According to RPBE, C1 W1 (space group P-6m2) (WC-type phase, stretched in the [10-11] direction under uniaxial stress conditions) has a true tensile stress σ at ε = 13.8% of 42.7 GPa and a true tensile stress σ at ε = 15% of 41.2 GPa.